Simulation summary

Q: What does r2SCAN give for rhombohedral AgErTe₂ (space group R3̄m, rhombohedral) (remark: doubtful: the cell isn't fully relaxed)?
A: The atomic volume is 28.9 A^3/atom.

Q: What does PBEsol give for monoclinic Al₃P₂As (space group C2/m, monoclinic)?
A: The formation enthalpy is -0.25 eV/atom.